Computed values

We ran DFT (r2SCAN) on Cd3ZnS2Te2 [R3m] and found that its average electron effective mass is 0.12 m0.